DFT results

Task: estimate the r2SCAN + spin-orbit coupling result for AgBi5Se8 [F-43m].
Answer: r2SCAN gap with SOC 0.95 eV

Q: What does r2SCAN + spin-orbit coupling give for Li3TeI [#11]?
A: The energy separation of the spin-split valence bands is 0.00 meV, the valence-band linear Rashba/Dresselhaus spin-splitting coefficient is 0.00 eV Å, the conduction-band spin splitting is 0.00 meV and the spin-splitting coefficient αCB is 0.00 eV Å.

Q: What does r²SCAN give for SrAu2S4 [#88]?
A: The mean atoms-in-molecules (AIM) charge on Sr is 1.56 e, the mean atoms-in-molecules (AIM) charge on Au is 0.43 e and the mean atoms-in-molecules (AIM) charge on S is -0.61 e.

Q: What does r²SCAN give for Sr3Zn2P4 [#12]?
A: The C11 is 121 GPa, the C12 is 28.8 GPa, the C13 is 25.2 GPa, the C22 is 109 GPa, the C23 is 40.6 GPa and the C33 is 107 GPa.

Q: What does r2SCAN+rVV10 give for the 121Sb Mössbauer effect in Ba8Sb5I [#82]?
A: The mean isomer shift δ with respect to InSb is 1.17 mm/s.

Task: estimate the r²SCAN result for Sr2RhZn3 [#25].
Answer: unscreened Drude plasma frequency ħω_p 4.62 eV, smallest eigenvalue of the unscreened plasma frequency tensor 4.18 eV, position of the lowest plasmon resonance 5.66 eV, plasmonic quality factor −ε1/ε2 at 633 nm 0.62, fraction of incident sunlight absorbed by an opaque specimen 35 % and T_vis of a 10 nm film 34 %

Q: What does r²SCAN give for Ca8Pd2Au3 [#65]?
A: The Ca 3d PDOS at EF (states/eV/Ca atom) is 0.49, the Pd 4d PDOS at EF (states/eV/Pd atom) is 0.054 and the Au 5d PDOS at EF (states/eV/Au atom) is 0.030.

Q: What does r2SCAN shifted to the HSE06 gap + spin-orbit coupling give for IrSeCl [#156]?
A: The n(E ⊥ c) at 589 nm is 3.41 and the real part of the refractive index for E ∥ c at 589 nm is 2.82.

Q: What does r²SCAN give for Mn3P [#82]?
A: The C16 is 5.3 GPa.

Q: What does r2SCAN+rVV10 give for CsK2IBr4 [C2/c]?
A: The shortest I–Br bond length is 2.74 angstrom, the shortest K–Br bond length is 3.10 angstrom and the shortest Cs–Br bond length is 3.44 angstrom.

Task: estimate the r²SCAN result for BaAgGa [#12].
Answer: absorption cross section per unit volume of a small sphere in water from 400 to 700 nm 22 μm²/μm³ and absorption cross section per unit volume of a small sphere in water from 700 to 1350 nm 6.9 μm²/μm³

Task: estimate the r²SCAN result for Ta2FeAl3 [#194].
Answer: principal component of the electric field gradient at the aluminum site -1.20 ×10²¹ V/m², quadrupole asymmetry parameter for aluminum 0.13, unsigned quadrupole coupling constant (QCC) of Al 4.24 MHz and highest nuclear quadrupole resonance frequency of aluminum 1.27 MHz

Task: estimate the r²SCAN result for LaY2Cu [P4mm].
Answer: real relative permittivity (n² − k²) at 633 nm -5.3 and Im(ε) at 633 nm 14

Q: What does r²SCAN give for SrAg4As2 [#136] (remark: metallic, and in good metals electrons carry most of the heat)?
A: The B/G is 2.46, the longitudinal speed of sound is 3.86 km/s, the vt is 1.98 km/s, the mean sound velocity vm is 2.22 km/s, the Debye characteristic temperature is 241 K and the minimum phonon thermal conductivity is 0.58 W m⁻¹ K⁻¹.

Task: estimate the r²SCAN result for SrIn3Sn [Cmcm].
Answer: In 5s PDOS per atom integrated over occupied states 1.2, centroid of the occupied In 5s PDOS (EF = 0) -5.71 eV, In 5p PDOS per atom integrated over occupied states 2.2, centroid of the occupied In 5p PDOS (EF = 0) -3.30 eV, Sn 5s PDOS per atom integrated over occupied states 1.4 and centroid of the occupied Sn 5s PDOS (EF = 0) -7.74 eV

Q: What does r²SCAN give for V2O5 [#9]?
A: The C46 is -6.5 GPa.

Task: estimate the r2SCAN+rVV10 result for Fr2RbGdCl6 [#225].
Answer: ΔE_hull 25 meV/atom, D_calc 4.05 g/cm3 and DFT+SOC formation energy -2.477 eV per atom

Q: What does r²SCAN give for Zr2FeAg [#123]?
A: The shortest Zr–Fe bond length is 2.77 angstrom and the shortest Zr–Ag bond length is 3.02 angstrom.

Task: estimate the r²SCAN result for PdSe [#131].
Answer: E_form -0.4 eV per atom

Q: What does r²SCAN give for MgRh2Sb [P4/mmm]?
A: The calculated energy band gap is 0.0 eV.

Task: estimate the r²SCAN result for Sr3MgOs2O9 [#164].
Answer: in-plane electron effective mass m*ab 2.1 m₀ and conduction-band effective mass along c 2.7 m₀

Task: estimate the r²SCAN result for MgPd4 [I4/m].
Answer: ε2^inter(0.5 eV) 71, ε2^inter(0.75 eV) 57, ε2^inter(1 eV) 59, ε2^inter(1.25 eV) 44, ε2^inter(1.5 eV) 30 and ε2^inter(2 eV) 20

Task: estimate the r2SCAN + spin-orbit coupling result for C6H8Cl2N4O8 [#14].
Answer: r2SCAN gap with SOC 4.22 eV

Q: What does r2SCAN+rVV10 give for Cs2AgTaS4 [#70]?
A: The shear modulus is 7.7 GPa, the Young's modulus of elasticity is 20.3 GPa, the transverse contraction ratio is 0.32, the D_calc is 4.46 g/cm3, the bulk modulus of elasticity is 17.9 GPa and the universal anisotropy index (5G_V/GR + KV/KR − 6) is 3.0.